Simulation summary

| crystal | system | method | remark | ¹⁷O quadrupole coupling constant (C_Q) [MHz] | asymmetry parameter η of the electric field gradient tensor |
|---|---|---|---|---|---|
| amorphous InGaZnO4 | O atom (bonded to 2 Ga and 1 Zn; to 1 Ga and 2 Zn without the defect; 3.70 Å from the defect) at interstitial H (charge +1; as a hydroxyl; nearest metals Ga at 2.3 Å, Zn at 2.4 Å, Zn at 2.6 Å, In at 2.8 Å and In at 2.8 Å) | DFT-r2SCAN | such values missed their lab check; a learned potential made the glass; includes a lasting rearrangement of the glass; the sign means little, as η is near 1 | 4.54 | 0.90 |